{"compound": "wurtzite SiGe", "space_group": "P6₃mc", "method": "MACE-MPA-0 (machine-learned potential)", "Voigt–Reuss–Hill shear modulus [GPa]": 46.43, "Young's modulus (Voigt–Reuss–Hill average) [GPa]": 116.0, "elastic constant C11 [GPa]": 139.2, "elastic constant C12 [GPa]": 52.45, "elastic constant C13 [GPa]": 35.42, "elastic constant C33 [GPa]": 170.1}
{"compound": "NaCl-type caesium hydride", "method": "DFT (r2SCAN)", "Voigt–Reuss–Hill shear modulus [GPa]": 6.66, "Young's modulus (Voigt–Reuss–Hill average) [GPa]": 16.32, "elastic constant C11 [GPa]": 24.90, "elastic constant C12 [GPa]": 2.42, "elastic constant C44 [GPa]": 4.62}